crystal	symmetry	system	theory	remark	surface energy γ [J/m²]	experiment
tetragonal Pt-Ni compound Pt<sub>8</sub>Ni(100)	I4/mmm, #139	4.1 Å thick film	SevenNet-0 (machine-learned potential)	-	2.04	-
cubic Ba1 F6 Si1(110)	Fm-3m, #225	15.1 Å thick film	DFT-LDA	doubtful: it includes the strain energy of another functional's geometry	0.56	-
Y2Pd4Sn	R-3m	(10-11) surface, 7.7 Å film	GGA-PBEsol	-	1.38	-
tetragonal Hf-Pd-Cu compound Hf<sub>2</sub>PdCu<sub>2</sub>(100)	P4/mbm, #127	13.6 Å thick film	r2SCAN+D3(BJ)-ATM	-	2.25	-
tetragonal Hf<sub>4</sub>TiN<sub>4</sub> (hafnium titanium nitride)	I4/m, #87	(001) surface, 9.0 Å thick film	r²SCAN	-	1.66	-
tetragonal MgHg<sub>4</sub>Se<sub>5</sub> (magnesium mercury selenide)	I-4m2, #119	(100) surface, 4.3 Å thick film	r²SCAN	-	0.20	-
cubic SnN<sub>2</sub> (tin nitride)	Pa-3, #205	(001) surface, 5.1 Å thick film	HSE12s	doubtful: it includes the strain energy of another functional's geometry	1.67	-
trigonal MgBe<sub>2</sub>N<sub>2</sub> (magnesium beryllium nitride)	P-3m1, #164	(10-11) surface, 6.8 Å thick film	HISS	doubtful: it includes the strain energy of another functional's geometry	1.24	-
monoclinic MnFeS<sub>3</sub> (manganese iron sulfide)	P2<sub>1</sub>/m, #11	(010) surface, 11.3 Å thick film	MACE-MPA-0 (machine-learned potential)	-	0.47	-
hexagonal As1 P1 Sc2(11-20)	P6<sub>3</sub>/mmc, #194	7.5 Å thick film	r²SCAN	-	1.37	-
hexagonal Ca-Zn-Al compound Ca<sub>2</sub>Zn<sub>3</sub>Al(10-10)	P6<sub>3</sub>/mmc, #194	14.5 Å thick film	HSE	doubtful: it includes the strain energy of another functional's geometry	0.77	-
rhombohedral Ir-Cu compound IrCu<sub>3</sub>(11-20)	R-3m, #166	7.8 Å thick film	GGA-PBEsol	-	2.28	-
Au5Cu6Zn	Immm	(001) surface, 11.8 Å film	HSE	doubtful: it includes the strain energy of another functional's geometry	1.13	-
trigonal Ta-Mo compound TaMo<sub>5</sub>(11-20)	P-3m1, #164	8.9 Å thick film	EAM (force field)	-	2.19	-
Co	Fm-3m	(111) surface, 4.0 Å film	PBEsol+SOC	-	2.39	Co (Fm-3m): mean surface energy 1.95 J/m² (solid-vapour, near melting point)
Zr2Ir6B	Fm-3m	(111) surface, 18.6 Å film	HSE	doubtful: it includes the strain energy of another functional's geometry	2.67	-